First-principles data

When hexagonal Al₆CoGe₂ [P6̄2m] is calculated with r²SCAN+rVV10, the calculated density is 4.32 g cm⁻³, the energy above the convex hull of competing phases is 57 meV atom⁻¹, the atomisation energy per atom is 4.06 eV atom⁻¹ and the DOS at the Fermi level is 0.17 per eV per atom.